DFT results

When GeSi2O6 (C2, #5) (+1.5% shear, axes [100] and [010]) is calculated with rigid-ion Morse (force field), the E_strain is 0.343 meV atom⁻¹ and the shearing stress (τ) is 0.537 GPa. We ran PET-MAD-S 1.6+D3(BJ) (machine-learned potential) on ordered Mg0.5Zn0.5O (P-4m2, #115) (biaxially strained by -1.2% in the (100) plane) and found that its E_strain is 2.428 meV atom⁻¹ and its mean biaxial stress (tension positive) is -2.703 GPa. We ran DFT (PBE) on RuAl2 intermetallic (I4/mmm, #139) (under uniaxial strain of -1.5% in the [100] direction) and found that its E_strain is 2.430 meV atom⁻¹ and its axial stress under uniaxial loading (tensile positive) is -3.514 GPa. We ran DFT (PBEsol) on In2GaP3 (I-4m2) (-1% biaxial strain in the (001) plane) and found that its E_strain is 1.577 meV atom⁻¹ and its mean biaxial stress (tension positive) is -1.048 GPa. We ran PET-OMat-S (machine-learned potential) on ordered Sn0.5Si0.5O2 (P2, #3) (ε = +2% along [010], all other strain components zero) and found that its E_strain is 0.810 meV atom⁻¹ and its axial stress under uniaxial loading (tensile positive) is 0.820 GPa. When PbSiP2 (P3m1, #156) (biaxially strained by +0.8% in the (0001) plane) is calculated with SevenNet-l3i5+D3(BJ) (machine-learned potential), the E_strain is 0.712 meV atom⁻¹ and the mean biaxial stress (tension positive) is 0.573 GPa. When MgSnAs2 (magnesium tin arsenide) (R3m, #160) (under uniaxial strain of +0.75% in the [11-20] direction) is calculated with DFT (PBE), the E_strain is 0.231 meV atom⁻¹ and the axial stress under uniaxial loading (tensile positive) is 0.379 GPa. We ran SevenNet-l3i5 (machine-learned potential) on ordered MnS0.5Se0.5 (P-6m2, #187) (ε = +2% along [1-100], all other strain components zero) (remark: doubtful: it relaxed to a cell whose proportions differ from the given one's by over 8%) and found that its E_strain is 2.759 meV atom⁻¹ and its axial stress under uniaxial loading (tensile positive) is 2.469 GPa. When Ta3CN2 (Pmm2, #25) (ε = -2.4% along [100], all other strain components zero) is calculated with PET-OMAD-S (machine-learned potential), the E_strain is 13.82 meV atom⁻¹ and the axial stress under uniaxial loading (tensile positive) is -16.52 GPa. We ran r2SCAN meta-GGA on zirconium germanate (I-4m2, #119) (biaxially strained by +1.5% in the (110) plane) and found that its E_strain is 4.099 meV atom⁻¹ and its mean biaxial stress (tension positive) is 3.518 GPa. We ran PET-OMat-S (machine-learned potential) on a nanosheet of ZrSnSe4 (zirconium tin selenide) (+1% in-plane uniaxial strain perpendicular to the shortest lattice vector) and found that its E_strain is 0.588 meV atom⁻¹ and its 2D uniaxial stress σ (positive in tension) is 0.443 N/m. We ran PET-OMat-S+D3(BJ) (machine-learned potential) on In2GaSb3 (Cc) (+1% biaxial strain in the (010) plane) and found that its E_strain is 1.671 meV atom⁻¹ and its mean biaxial stress (tension positive) is 0.806 GPa. We ran rSCAN on a nanosheet of ordered TlCl0.5I0.5 (biaxial in-plane strain ε = +3%) and found that its E_strain is 7.528 meV atom⁻¹ and its average in-plane stress (tensile positive) is 0.684 N/m. When Mn2Fe3Pt4Ni3 intermetallic (Amm2, #38) (under uniaxial strain of -1.5% in the [001] direction) is calculated with MACE-MPA-0 (machine-learned potential), the E_strain is 2.462 meV atom⁻¹ and the axial stress under uniaxial loading (tensile positive) is -4.077 GPa. When Nb2CN (R-3m, #166) (+3.6% biaxial (0001) strain at constant perpendicular cell length) is calculated with SevenNet-l3i5 (machine-learned potential), the E_strain is 51.51 meV atom⁻¹ and the mean biaxial stress (tension positive) is 18.91 GPa. When Sn4Ge7Si (P3m1) (+1.6% biaxial strain in the (0001) plane) is calculated with PET-OMAD-S (machine-learned potential), the E_strain is 4.322 meV atom⁻¹ and the mean biaxial stress (tension positive) is 1.614 GPa. When Hg7SeSTe5 (Cm, #8) (+1.5% biaxial (001) strain at constant perpendicular cell length) is calculated with PET-OMAD-S (machine-learned potential), the E_strain is 4.275 meV atom⁻¹ and the mean biaxial stress (tension positive) is 1.359 GPa. When W2MoSi6 (tungsten molybdenum silicide) (C222, #21) (biaxially strained by +0.8% in the (001) plane) is calculated with PET-MAD-S 1.6 (machine-learned potential), the E_strain is 2.085 meV atom⁻¹ and the mean biaxial stress (tension positive) is 3.102 GPa. When hexagonal zinc selenide (biaxially strained by -2% in the (0001) plane) is calculated with Stillinger-Weber (force field), the E_strain is 6.404 meV atom⁻¹ and the mean biaxial stress (tension positive) is -2.340 GPa. When ZrTaC2 (zirconium tantalum carbide) (Pmm2, #25) (+1% biaxial (010) strain at constant perpendicular cell length) is calculated with MACE-MPA-0 (machine-learned potential), the E_strain is 4.399 meV atom⁻¹ and the mean biaxial stress (tension positive) is 5.472 GPa. We ran DFT-LDA on a nanosheet of ordered MoTe1.5S0.5 (biaxial in-plane strain ε = +2.4%) and found that its E_strain is 14.38 meV atom⁻¹ and its average in-plane stress (tensile positive) is 2.789 N/m. When SnGe4Si (P3m1, #156) (biaxially strained by -2.25% in the (11-20) plane) is calculated with MACE-MPA-0 (machine-learned potential), the E_strain is 9.853 meV atom⁻¹ and the mean biaxial stress (tension positive) is -2.908 GPa. When HfMo3N4 (hafnium molybdenum nitride) (P-3m1, #164) (biaxially strained by -3% in the (0001) plane) is calculated with PET-OMAD-S (machine-learned potential), the E_strain is 34.22 meV atom⁻¹ and the mean biaxial stress (tension positive) is -19.15 GPa. We ran PET-MAD-S 1.6 (machine-learned potential) on ordered Ta0.5Nb0.5C (R-3m, #166) (biaxially strained by +1.5% in the (0001) plane) and found that its E_strain is 5.193 meV atom⁻¹ and its mean biaxial stress (tension positive) is 5.087 GPa. We ran rSCAN on HfFeSe (F-43m) (+2.4% uniaxial strain along [111], other dimensions held) (remark: doubtful: it includes the strain energy of another functional's geometry) and found that its E_strain is -0.772 meV atom⁻¹. When Mg3B5C (Amm2) (-2.4% biaxial strain in the (010) plane) is calculated with PET-OMAD-S (machine-learned potential), the E_strain is 14.64 meV atom⁻¹ and the mean biaxial stress (tension positive) is -11.66 GPa. When a sheet of MoS2 (+0.5% uniaxial strain along a shortest lattice vector) is calculated with DFT (PBE), the E_strain is 0.230 meV atom⁻¹ and the 2D uniaxial stress σ (positive in tension) is 0.609 N/m. When ordered MgSe0.25Te0.75 (Cm, #8) (biaxially strained by +1.5% in the (001) plane) is calculated with DFT (PBE), the E_strain is 2.009 meV atom⁻¹ and the mean biaxial stress (tension positive) is 0.713 GPa. When InAlSb2 (Amm2) (+3% shear strain between [100] and [010]) is calculated with r2SCAN meta-GGA (remark: doubtful), the E_strain is 2.375 meV atom⁻¹. When TiSi2O6 (C222) (-2.25% biaxial strain in the (100) plane) is calculated with rigid-ion Morse (force field), the E_strain is 8.428 meV atom⁻¹ and the mean biaxial stress (tension positive) is -3.847 GPa. We ran CHGNet 0.3.0 (machine-learned potential) on NbWIr6 intermetallic (P-6m2, #187) (under uniaxial strain of -2% in the [0001] direction) and found that its E_strain is 3.159 meV atom⁻¹ and its axial stress under uniaxial loading (tensile positive) is -3.472 GPa. When cesium oxide (R-3m, #166) (biaxially strained by -3% in the (0001) plane) is calculated with DFT (PBE), the E_strain is 6.265 meV atom⁻¹ and the mean biaxial stress (tension positive) is -0.844 GPa.